Computed values

low-density amorphous InGaZnO4 (5.53 g/cm³), O atom (neighbours Ga at 1.81 Å (which has 4 O), Zn at 2.11 Å (4 O), In at 2.24 Å (4 O), In at 2.49 Å (5 O); 2.14 Å from the defect) at an O vacancy (charge +2; the missing O was bonded to 2 In and 1 Ga; nearest metals In at 2.2 Å, Ga at 2.3 Å, In at 2.4 Å, In at 3.3 Å and Ga at 3.6 Å) | r2SCAN meta-GGA (remark: such values missed their lab check; a learned potential made the glass) | ¹⁷O quadrupole coupling constant (C_Q) 3.55 MHz | asymmetry parameter η of the electric field gradient tensor 0.46